{"formula": "ScTi5Co6", "sg": "Immm", "xc": "PBEsol", "lowest ω_opt(Γ) (< 0 if imaginary) [cm-1]": 112.0}
{"formula": "Sc2SbTe", "sg": "P4/mmm", "case": "(110) facet, 14.5 Å thick film", "xc": "r²SCAN", "avg. NN distance rNN [Å]": 2.885, "z_max − z_min of the slab's atomic positions [Å]": 12.23, "shortest interatomic distance [Å]": 2.792}
{"formula": "CsNaZnS2", "case": "(001) film, about 8 Å thick (on the ordered crystal's own axes)", "xc": "HSE06", "electron affinity χ [eV]": 1.94}
{"formula": "orthorhombic RuB2", "case": "phosphorus atom occupying a boron lattice site (PB), 1 out of 16", "xc": "BEEF-vdW", "average DOS within approximately ±0.4 eV of the Fermi level [states/eV per atom]": 0.289}
{"formula": "Al6P3AsSb2", "sg": "Pm", "case": "neutral antimony vacancy defect (VSb) (site 2 of 2), 24 atoms per supercell", "xc": "r²SCAN", "mean outward NN displacement Δr around the defect [Å]": -0.291, "maximum host-atom displacement [Å]": 0.465}
{"formula": "Na2MnSnSe4", "sg": "I-4", "case": "gallium atom occupying a tin lattice site (GaSn), 1 out of 4", "xc": "MACE-MPA-0 (machine-learned potential)", "ΔE_sub [eV]": -0.47}
{"formula": "CdSn4Te5", "sg": "I4", "xc": "HSE06", "remark": "doubtful: it includes the strain energy of another functional's geometry", "formation energy from the elements [eV/atom]": -0.29}
{"formula": "Y3RuNi2", "sg": "P4/mmm", "xc": "SOGGA", "remark": "doubtful: it includes the strain energy of another functional's geometry", "formation energy from the elements [eV/atom]": -0.31}
{"formula": "La2CoCrO6", "sg": "R-3", "case": "neutral lanthanum vacancy defect (VLa), 40-atom supercell, elemental reference states", "xc": "SOGGA", "E_form [eV]": 7.69}
{"formula": "NiAgAl2", "sg": "P4/mmm", "case": "platinum atom occupying a nickel lattice site (PtNi), 1 out of 8", "xc": "OFR2", "average DOS within approximately ±0.4 eV of the Fermi level [states/eV per atom]": 0.276}
{"formula": "Co2NiAl4", "sg": "R3m", "xc": "SevenNet-l3i5 (machine-learned potential)", "formation energy from the elements [eV/atom]": -0.31}
{"formula": "ScIrCoSn", "sg": "F-43m", "case": "(110) facet, 8.9 Å thick film", "xc": "r²SCAN+rVV10", "remark": "doubtful: it includes the strain energy of another functional's geometry", "specific surface energy [J/m^2]": 1.86}
{"formula": "InAl2As3", "sg": "Pmn2_1", "xc": "HSE06", "average volume per atom [Å^3/atom]": 24.6}
{"formula": "RbKAuAs", "sg": "Ama2", "xc": "vdW-DF3-opt1", "electron band mass [m₀]": 0.33}
{"formula": "Cd5SSe3Te", "sg": "Cm", "case": "neutral selenium vacancy defect (VSe) (site 2 of 3), 30-atom supercell, elemental reference states", "xc": "HSE06", "E_form [eV]": 3.13}
{"formula": "Ag7In3", "sg": "C2/m", "case": "(110) facet, 8.1 Å thick film", "xc": "PBEsol", "specific surface energy [J/m^2]": 0.97}
{"formula": "CaZnIn", "sg": "Pnma", "case": "neutral indium vacancy defect (VIn), 24 atoms per supercell", "xc": "optB88-vdW", "average DOS within approximately ±0.4 eV of the Fermi level [states/eV per atom]": 0.477}
{"formula": "MgZn2SSe2", "sg": "I-4m2", "xc": "PBEsol", "average volume per atom [Å^3/atom]": 22.4}
{"formula": "In6GaSb7", "sg": "P1", "case": "neutral antimony vacancy defect (VSb) (site 1 of 7), 28 atoms per supercell", "xc": "TM", "calculated energy gap between occupied and unoccupied states [eV]": 0.000}
{"formula": "MgNi2Ga", "sg": "P4/mmm", "case": "(110) facet, 6.2 Å thick film", "xc": "HISS+SOC", "remark": "doubtful", "average DOS within approximately ±0.2 eV of the Fermi level [states/eV per atom]": 0.541}
{"formula": "Y2IrGe", "case": "(010) slab, ca. 8 Å thick, in the ordered crystal's own setting, outermost Ir sites occupied by Rh", "xc": "rev-vdW-DF2", "workfunction [eV]": 3.76}
{"formula": "SbS2", "sg": "C2/m", "case": "two-dimensional structure, 2 monolayers", "xc": "rVV10", "electron affinity χ [eV]": 3.79}
{"formula": "RbSmC2O6", "sg": "C2/c", "case": "(001) facet, 13.3 Å thick film", "xc": "PBEsol", "calculated bandgap [eV]": 0.00}
{"formula": "Ca2Pt4ZnSi3", "sg": "P-4m2", "xc": "r²SCAN", "a [Å]": 4.199, "unit-cell edge length c [Å]": 9.989}
{"formula": "Ca2Pd6Ge3", "sg": "P-62m", "case": "(10-10) surface, 18.9 Å film", "xc": "r²SCAN+SOC", "average DOS within approximately ±0.2 eV of the Fermi level [states/eV per atom]": 0.437}
{"formula": "CdBiS2Cl", "sg": "C2/m", "xc": "r²SCAN", "a [Å]": 12.87, "length of lattice vector b [Å]": 3.986, "unit-cell edge length c [Å]": 9.479}
{"formula": "TiNbSi", "sg": "P-62m", "xc": "PET-MAD-S 1.6 (machine-learned potential)", "average volume per atom [Å^3/atom]": 15.9}
{"formula": "MnPt4Ni4", "sg": "I4/mmm", "xc": "PBEsol", "formation energy from the elements [eV/atom]": -0.11}
{"formula": "Si4C", "sg": "C2/m", "case": "neutral Si vacancy (site 3 of 4), 30-atom cell", "xc": "SCAN+rVV10", "average DOS within approximately ±0.4 eV of the Fermi level [states/eV per atom]": 0.172}
{"formula": "Ca3EuGe2As4", "sg": "Cm", "xc": "MACE-MPA-0 (machine-learned potential)", "bulk modulus K [GPa]": 46}
{"formula": "Ba3SiO5", "sg": "I4/mcm", "xc": "HSE06", "calculated largest eigenvalue gap in the neighborhood of the Fermi level [eV]": 5.012, "calculated energy gap between occupied and unoccupied states [eV]": 5.012}
{"formula": "Hg3ZnSe4", "sg": "I-42m", "case": "(100) surface, 15.0 Å film", "xc": "N12-SX", "calculated bandgap [eV]": 1.10}